Calculated properties

Within r2SCAN+rVV10, Ag2CdSnS4 [Pc] is found to have a closest Sn–S contact distance of 2.41 Å, a closest Ag–S contact distance of 2.52 Å and a closest Cd–S contact distance of 2.52 Å. A substitutional magnesium impurity at the aluminum site (Mg_Al) in Sr₂YAlTe₅ [Cmc2₁, #36] was studied in r2SCAN+rVV10 with HSE06 band edges, where its E(0/+1) - E_VBM equals 0.17 eV, its E_CBM - E(0/+1) equals 1.60 eV, its E(−1/0) - E_VBM equals 0.17 eV and its E_CBM - E(−1/0) equals 1.59 eV. The (011̄2) face of CdS [R3m, #160] (terminated by half a plane of Cd over S and S, from the bulk band edges) was studied in r2SCAN+rVV10, where its E_vac − E_CBM equals 4.83 eV. When CdS (P63mc) is measured, the electron affinity is 4.5 eV (approximate value). Within r2SCAN with HSE06 band edges, a substitutional fluorine impurity at the sulfur site (F_S) in CuAlTeS [Cc, #9] is found to have an E(−1/+1) - E_VBM of 1.40 eV and an E_CBM - E(−1/+1) of 1.08 eV. The (001) surface of Ti3Sn5S12 [Pm] (ending in S over Sn and S, from the bulk band edges) was studied in r2SCAN+rVV10, where its E_vac − E_CBM equals 4.69 eV. The (0001) face of Cu₃VTe₃Se [R3m, #160] (terminated by 3 Cu over Se, from the bulk band edges) was studied in r2SCAN, where its E_vac − E_CBM equals 4.77 eV. Within HSE06, a germanium vacancy (V_Ge) in CuGePS [R3m, #160] is found to have an E(−1/0) - E_VBM of 0.05 eV, an E_CBM - E(−1/0) of 0.59 eV, an E(−2/−1) - E_VBM of 0.19 eV and an E_CBM - E(−2/−1) of 0.45 eV. A hydrogen interstitial (Hᵢ) in post-perovskite MgGeO₃ [Cmcm, #63] was studied in r2SCAN with HSE06 band edges (remark: further charges may be stable), where its N_unpaired (q = +1) equals 0.00 and its N_unpaired (q = 0) equals 1. Within r2SCAN, the (101̄1) face of YNiCu₄ [P6̄m2, #187] (terminated by Cu over Cu and Ni) is found to have a WF of 4.29 eV. Within r2SCAN+U, the (010) surface of BiMnO(PO4) [P21/c] (ending in O over O) is found to have a magnetization integrated within the sphere around each topmost Mn atom of 4.13 μ_B. Within r2SCAN, the (10-10) surface of Fe7Al2 [P-3m1] (ending in 3 Fe over Fe2Al) is found to have a WF of 3.90 eV. Within r2SCAN, the (101) face of Y₂Co₂Cu [Immm, #71] (terminated by Y over 2 Co) is found to have a WF of 2.44 eV. A single niobium impurity atom in famatinite Cu₃SbS₄ was studied in r2SCAN (remark: it replaces Sb; with a chemical potential of -0.85 eV for the replaced atom), where its enthalpy of solution from the pure element equals -3.61 eV. A nitrogen vacancy (V_N) in Ca₅Si₂N₆ [C2/m, #12] (site 4i at 0.36 0 0.07) was studied in r2SCAN with HSE06 band edges (remark: further charges may be stable), where its N_unpaired (q = +3) equals 0.00, its N_unpaired (q = +2) equals 1, its N_unpaired (q = +1) equals 0.00 and its N_unpaired (q = -1) equals 0.00. S vacancy in YCuS2 [Pnma] (site 4c at 0.3 0.25 0.26, in the growth that favours it most) was studied in r2SCAN with HSE06 band edges (remark: further charges may be stable), where its defect formation energy E^f for a mid-gap Fermi level equals 3.27 eV. Within r2SCAN, the (001) face of NiRu₂Ga₃ [Cmmm, #65] (terminated by half a plane of Ga over NiRu₂) is found to have a mean tensile surface stress (τ11 + τ22)/2 of 1.3 N/m. Within r2SCAN with HSE06 band edges, a substitutional fluorine impurity at the sulfur site (F_S) in olivine-type MgAl₂S₄ (site 8d at 0.16 0.5 0.24, in the growth that favours it most) is found to have a defect formation energy E^f for a mid-gap Fermi level of 0.45 eV. Within r2SCAN+rVV10, the (011) face of beta-GeSe₂ [P2₁/c, #14] (terminated by 2 Se over Se, Se, Ge and 2 Ge, from the bulk band edges) is found to have an IP of 5.97 eV. A random alloy of GaP0.891As0.109 [F-43m] was studied in HSE06, where its calculated SOC-corrected band gap equals 2.17 eV, its calculated Eg^dir equals 2.62 eV and its calculated band gap bowing parameter equals 0.24 eV. Within HSE06, a gallium–magnesium defect pair (Ga_Al–Mg_Al) in AlN (remark: shallow levels aren't counted) is found to have a most positive stable charge state of 0 e and a lowest stable charge state of -1 e. A sulfur vacancy (V_S) in SrGaAlS₄ [P4/nbm, #125] was studied in r2SCAN with HSE06 band edges (remark: further charges may be stable), where its ZPL (e⁻ capture at q = +2) equals 2.11 eV, its reorganization energy for electron capture by the q = +2 defect equals 1.57 eV, its average phonon energy for electron capture in charge state +2 equals 12 meV, its lower limit on the Huang–Rhys factor for electron capture by a center of charge +2 equals 131.5 and its classical activation energy for non-radiative electron capture by a centre of charge +2 equals 0.05 eV. BiSnSbO6 [P312] was studied in r2SCAN with HSE06 band edges, where its p-type pinning energy E_pin(p) − E_VBM equals 1.60 eV and its depth of the n-type pinning level below EC equals 0.77 eV. A substitutional carbon impurity at the oxygen site (C_O) in Ba₅Pt₂O₉ [P321, #150] (site 3f at 0.15 0 0.5) was studied in r2SCAN with HSE06 band edges, where its PL FWHM (300 K, electron capture, initial charge 0) equals 0.52 eV. Within r2SCAN, the (001) face of Y₂AgSe [Cmcm, #63] (terminated by Y₂AgSe over Y₂AgSe) is found to have a change in distance of the outermost Ag atoms from the slab midplane on relaxation of 0.14 Å and a change in distance of the outermost Se atoms from the slab midplane on relaxation of 0.01 Å.